Simulation summary

According to PBEsol ΔSCF on r2SCAN+rVV10 geometries, an N atom (in C6H19N3OTa; bonded to 2 C and Ta; N-C 1.46 Å, N-Ta 1.98 Å; one of 2 alike) of the adsorbed product of the step O-Ta(NMe2)4* + H2O → O-Ta(NMe2)3(OH)* + HNMe2 (earlier: Ta(NMe2)5 binds at O-H and loses NMe2 as HNMe2) on α-cristobalite SiO2(101) with 4.9 single silanols per nm² (coverage 0.61 per nm²) (remark: not checked against measurements; the product may have lower forms) has a core-level N 1s binding-energy shift (relative to N bonded to 2 C and Ta in gaseous Ta(NMe2)5, the mean over its unlike such atoms) of 1.14 eV. According to HSE06 ΔSCF on r2SCAN+rVV10 geometries, an N atom (in ClH3NSi; bonded to 2 H and Si; accepting an H bond from N) of the adsorbed product of the step N-SiHCl2* + NH3 → N-SiHCl(NH2)* + HCl (earlier: SiHCl3 binds at N-H and loses Cl as HCl) on (0001)-oriented β-Si3N4 with surface concentrations of 6.0 × 10¹⁴ NH2/cm² and 6.0 × 10¹⁴ NH/cm² (θ = 0.67 nm⁻²) (remark: not checked against measurements; the product may have lower forms) has a N 1s XPS peak shift in binding energy, referenced to N with 3 bonded H neighbours in NH3 vapour of -2.13 eV.